| formula | functional | remark | common logarithm of an upper bound on the high-pressure-limit rate constant in s⁻¹ at 200 °C | common logarithm of an upper bound on the high-pressure-limit rate constant in s⁻¹ at 300 °C | common logarithm of an upper bound on the high-pressure-limit rate constant in s⁻¹ at 400 °C |
|---|---|---|---|---|---|
| gas-phase reaction ZnH(NMe2) → Zn(NMe2) + H | a collision-limit estimate on CCSD(T)//PBE0-D3(BJ) | not checked against measurements | -21.7 | -15.0 | -10.2 |
| gas-phase reaction WO2(NEtMe)2 → WO2(NEtMe) + NEtMe | a collision-limit estimate on PBE0-D3(BJ) | not checked against measurements | -19.0 | -12.1 | -7.3 |
| gas-phase reaction SnH2 → SnH + H | a collision-limit estimate on ωB97M(2)//PBE0-D3(BJ) | not checked against measurements; spin-orbit coupling is treated only roughly | -12.1 | -7.2 | -3.8 |
| gas-phase reaction HfCl(OMe)3 → HfCl(OMe)2 + OMe | a collision-limit estimate on r2SCAN-D4//PBE0-D3(BJ) | not checked against measurements | -32.6 | -23.5 | -17.1 |